DFT results

Al2BN3 (P3m1)
functional: WC
hole mass (harmonic mean over directions): 0.813 m_e

Li2SbNbO6 (R-3)
functional: PBE
hole mass (harmonic mean over directions): 2.354 m_e

lithium bismuth zirconium oxide LiBiZr2O6 (P4/mmm)
functional: PBE
remark: doubtful
hole mass (harmonic mean over directions): 1.676 m_e

cubic perovskite TlGeI3
functional: WC
remark: doubtful: the gap is so narrow that the bands may be inverted
hole mass (harmonic mean over directions): 0.028 m_e

yttrium scandium indium nitride YSc6InN8 (C2/m), at 12 GPa
functional: LDA
remark: doubtful: the gap is so narrow that the bands may be inverted
hole mass (harmonic mean over directions): 0.374 m_e

24R-carborundum (R3m)
functional: GFN1-xTB (tight binding)
hole mass (harmonic mean over directions): 0.881 m_e
measured: SiC (alpha, wurtzite, P63mc): hole mass 1 m_e (300 K)

WMo2S6 (Cm)
functional: GFN1-xTB (tight binding)
hole mass (harmonic mean over directions): 0.864 m_e

Al3GaP2As2 (Pm), +2.4% uniaxial strain along [001]
functional: GLLB-SC
hole mass (harmonic mean over directions): 0.300 m_e